DFT results

[r2SCAN ΔSCF on r2SCAN+rVV10 geometries] hydroxylated wurtzite ZnO(0001) with a bridging OH density of 5.6 × 10¹⁴ cm⁻², surface O atom (bonded to Zn, and to Sn of the adsorbate; 0.7 Å above the adsorbate-free surface's top heavy atom) beside the adsorbed product of the step O-H* + Sn(tBu)(NMe2)3 → O-Sn(tBu)(NMe2)2* + HNMe2, θ = 0.92 nm⁻² (remark: its lab check passed, but had no case like this; the slab has an unscreened polarization field; the product may have lower forms): final-state (screening) part of the O 1s shift (relative to the substrate's own line) = -0.03 eV
[PBEsol ΔSCF on HSE06 geometries] HfO2 on SiO2/Si(001), O atom (bonded to 3 Hf at 1.96 to 2.07 Å; 1.5 Å from the defect's centre; 2.2 Å into the amorphous HfO2 from the SiO2/HfO2 interface nearest the channel's upper face) at an O vacancy (charge +2; 1.6 Å into the amorphous HfO2 from the SiO2/HfO2 interface nearest the channel's upper face) in a stack (remark: atoms' shifts narrowly missed their lab check; one small model of the interface; includes a wider rearrangement of the stack; atoms move off their sites; the defect has rebonded away from its first site; a final state kept from drawing electrons into an empty level; without the defect, a final state kept from drawing electrons into an empty level): final-state (screening) part of the O 1s shift (relative to the same atom without the defect) = 0.19 eV